{"compound": "Na₂CuHgF₈", "space_group": "P1̄", "method": "r2SCAN", "hole mass along an axis tilted 9° from [11̄0] [m_0]": 15, "m_h* along [111̄] [m_0]": 29}